Ge4STe3 (space group Pm), uniaxially strained by -1% along [001]
functional: rev-vdW-DF2
remark: doubtful: the gap is so narrow that the bands may be inverted
electron effective mass m*: 0.17 m0

PbSe, atomically thin sheet, biaxial in-plane strain ε = +1%
functional: DFT (PBEsol)
electron effective mass m*: 0.12 m0

LaPb2TaO6 (space group Fm-3m)
functional: DFT (PBEsol)
electron effective mass m*: 0.28 m0

HfZrN2O (space group Cm), under biaxial strain of +4.5% in the (010) plane, other dimensions fixed
functional: DFT (PBEsol)
electron effective mass m*: 1.92 m0

Sc4InN5 (space group Immm), +1.2% uniaxial strain along [001]
functional: DFT (LDA)
electron effective mass m*: 0.28 m0

KLaZr2O6 (space group I-42m), biaxially strained by +1.6% in the (001) plane
functional: DFT (PBE)
electron effective mass m*: 1.42 m0

Ga3AlO6 (space group Cm), strained +1.5% in shear between [100] and [010]
functional: DFT (PBEsol)
electron effective mass m*: 0.27 m0

CuBiPCl (space group P3m1)
functional: DFT (LDA)
electron effective mass m*: 0.27 m0

Cd2InAl3O8 (space group Cm)
functional: DFT (PBE)
electron effective mass m*: 0.28 m0

Mg4GeSiO8 (space group P3m1), uniaxially strained by +1.6% along [0001]
functional: DFT (PBEsol)
electron effective mass m*: 0.40 m0

delafossite YCuO2 (space group R-3m), at p = 1.5 GPa
functional: AM05
remark: doubtful
electron effective mass m*: 0.66 m0

InAsAlN3 (space group P2_1)
functional: DFT (PBE)
remark: doubtful
electron effective mass m*: 0.59 m0